DFT results

Sn2GeSi7 (Imm2) by r2SCAN (remark: without LO-TO splitting) → top zone-centre optical mode 475 cm⁻¹
MgSc2Ir (P4/mmm) by HSE06 (remark: without LO-TO splitting) → top zone-centre optical mode 283 cm⁻¹
rhombohedral Hg4BeSSe4 (R3m, rhombohedral) by PBEsol (remark: without LO-TO splitting) → top zone-centre optical mode 517 cm⁻¹
Ta2Ir (I4/mmm), on the lattice of Zr2Ir by HSE06 (remark: without LO-TO splitting) → top zone-centre optical mode 120 cm⁻¹